[rev-vdW-DF2] RhF6 adsorbed on Rh(111) precovered with 23.8 B per nm², 1.01 nm² cell (remark: the surface itself rearranges; the layer rearranges into a lower form than its reference; an adsorbed state may be short-lived; the layer has a lower arrangement that the search missed): nearest surface B distance from adsorbate F = 1.35 Å, maximum Rh–F bond distance in the adsorbate = 2.33 Å